| Compound | Space group | Functional | Remark | Alloy formation enthalpy from the Cmc21 parent compounds Ga2Te5 and In2Te5 [meV/atom] |
|---|---|---|---|---|
| In3GaTe10 | Cm | BEEF-vdW | doubtful: it includes the strain energy of another functional's geometry | 2.734 |